Crystal, Space group, System, Method, Remark, Result, measured
K2W2O7 (dipotassium ditungstate), P21/c, "(010) face, 20.6 Å thick film", HSE12s, -, ionisation energy 6.68 eV, -
β-MgMoO4, C2/m, "Cu substituting for Mo (site 1 of 2), 1 in 4", r2SCAN, -, E_onset (α = 10 μm⁻¹) 1.729 eV; R at 589 nm 13.77 %; refractive index at 589 nm 2.070; extinction coefficient k at 589 nm 0.421; refractive index at 193 nm 1.758; extinction coefficient k at 193 nm 0.665, -
Co4Zn, I4/m, "(110) surface, 11.8 Å film", LDA, -, total magnetic moment per atom 1.21 Bohr magnetons per atom, -
Co12HfTiSi8, P-6m2, -, AM05, -, density of states within about 0.4 eV of the Fermi energy 0.676 states/eV per atom, -
CaLaCuSSe2, Cmcm, "neutral lanthanum vacancy (V_La), supercell of 36 atoms", HSE06, "doubtful: the run may have ended in a false, metastable or unconverged electronic or spin state", computed largest spacing between adjacent energy levels near the Fermi level 1.634 eV; computed HOMO-LUMO energy gap ΔEHL 0.000 eV, -
In3BiSe, P21/m, "(100) surface, 6.5 Å film", HSE12, doubtful: it includes the strain energy of another functional's geometry, specific surface energy 0.30 J m⁻², -
TiTaCr4, F-43m, -, HISS, -, density of states within about 0.4 eV of the Fermi energy 0.360 states/eV per atom, -
NbW4, C2/m, "(100) face, 13.0 Å thick film", PET-OMAD-S (machine-learned potential), -, specific surface energy 3.62 J m⁻², -
V3SiC, Cmcm, "(110) face, 11.5 Å thick film", HSE06, doubtful: it includes the strain energy of another functional's geometry, specific surface energy 3.14 J m⁻², -
MgAl2B6, P6/mmm, "(10-10) face, 9.1 Å thick film", r2SCAN, doubtful, workfunction 5.17 eV, -
Ca3MnNiO6, R-3c, "zinc-on-manganese substitution (Zn_Mn), 1-in-4 replacement", r²SCAN+rVV10, not the ground state, total spin moment per cell 19 μB; highest spin moment of any atom 2.572 μB, -
K2LaReN4, I-4, -, PET-OMat-S (machine-learned potential), doubtful: it relaxed to a cell whose proportions differ from the given one's by over 8%, bulk modulus 41 GPa, -
LaPtAs, P63/mmc, "neutral La vacancy, 24-atom cell, from the pure elements", r²SCAN+SOC, doubtful: it includes the strain energy of another functional's geometry, ΔEf 5.01 eV, -
Mg5Ag2Zn, Pbam, "neutral zinc vacancy (V_Zn), 32 atoms per supercell, pure elements as reference", PET-OMAD-S (machine-learned potential), -, ΔEf 0.42 eV, -
trirutile zinc tantalate, -, "carbon-on-oxygen substitution (C_O) (site 1 of 2), 4.17% C-doped", HSE06, -, computed largest spacing between adjacent energy levels near the Fermi level 2.072 eV; computed HOMO-LUMO energy gap ΔEHL 2.072 eV; total spin moment per cell 2 μB, undoped ZnTa2O6 (Pbcn): band gap 4.36 eV
Li2CaAg2As2, R-3m, "(10-11) face, 3.7 Å thick film", HISS, doubtful, computed band gap 0.36 eV, -
SrO6Cl2, Fdd2, "bromine-on-chlorine substitution (Br_Cl), 1-in-8 replacement", r2SCAN, doubtful, ΔE_sub 0.42 eV, -
Sc2SbBi, P63/mmc, "cadmium-on-scandium substitution (Cd_Sc), 1-in-16 replacement", r²SCAN+SOC, -, density of states within about 0.4 eV of the Fermi energy 0.242 states/eV per atom, -
Hf3TiS2Se6, C2, "two-dimensional structure, 1-layer", LDA, -, ionisation energy 5.74 eV, -
Ba2Cu3O4Br2, Fmmm, "Sb substituting for Cu (site 1 of 2), 1 in 9", SevenNet-l3i5 (machine-learned potential), -, ΔE_sub -1.54 eV, -
Au2InSn, R3m, "(11-20) face, 4.0 Å thick film", PBEsol, -, computed band gap 0.00 eV, -
IrO3, R-3c, -, LDA, -, density of states within about 0.4 eV of the Fermi energy 0.549 states/eV per atom, -
PbCd2STe2, P3m1, -, r2SCAN, -, average volume per atom 35.5 Å^3/atom, -
Hg3Mg6Se4S2Te3, Cm, -, PBEsol, -, computed band gap 0.30 eV, -